Calculated properties

| Formula | Symmetry | Functional | Remark | Result |
|---|---|---|---|---|
| silver-doped SnS with a dopant concentration of 10^17 cm⁻³, grown at 300 °C and anion share 1 | - | VASP (PBEsol with hybrid band edges) | in holes, at the solubility limit | log10 of the doping limit per cm³ 18.47 |
| Be2PtPd (100) surface | Fm-3m, #225 | DFT (PBE) | - | work function 4.47 eV |
| La2ScRh3 | Immm | DFT (r2SCAN) | - | formation energy -0.78 eV/atom |
| BeRh2Ge | Fm-3m, #225 | DFT (r2SCAN) | - | shear modulus 89.3 GPa; Young's modulus 237 GPa |
| GaCaSi | I4_1md, #109 | DFT (r2SCAN) | - | formation energy -0.51 eV/atom |
| Ga-doped Ge (10^19.8 cm⁻³) grown at 820 °C | - | HSE (25% exact exchange in Si, 33% in Ge) defect energies with mass action | in holes, at the solubility limit | log10 of the doping limit per cm³ 20.66 |
| PdPb2F6 | C2/m, #12 | DFT (r2SCAN) | - | density 7.06 g/cm³; energy above competing phases 22 meV/atom; cohesive energy 3.83 eV/atom |
| NiNdSb (001) surface | P4/nmm, #129 | learned potential, on a structure that it relaxed and DFT didn't | - | adsorption energy of H by a learned potential, which relaxed the structure 0.27 eV; adsorption energy of CH3 by a learned potential, which relaxed the structure 0.94 eV; adsorption energy of H less that of CH3 by a learned potential, which relaxed the structure -0.67 eV |
| SiNF | Pca21 | DFT (r2SCAN) | - | density 2.82 g/cm³; cohesive energy 5.63 eV/atom |
| LaKTe2 | R-3m, #166 | an optimally tuned hybrid with spin-orbit coupling | - | calculated band gap 2.45 eV |
| V2TlCs3O6F2 | P-3m1, #164 | hybrid DFT (HSE06) | - | calculated band gap 4.75 eV |
| Rb2SiF6 | Fm-3m | DFT (r2SCAN) | - | calculated band gap 8.28 eV |